| Crystal | Space group | Theory | Shear modulus [GPa] | Young's modulus [GPa] | Poisson ratio | Density [g/cm³] | Hydrostatic bulk modulus [GPa] | Universal anisotropy index |
|---|---|---|---|---|---|---|---|---|
| ZnV$_2$S$_4$ | Ima2, No. 46 | r²SCAN | 45.2 | 117 | 0.29 | 3.91 | 93.8 | 0.27 |
| CaLa3Bi2 | P-4m2 | r2SCAN+rVV10 | 27.7 | 69.7 | 0.26 | 7.10 | 47.8 | 0.78 |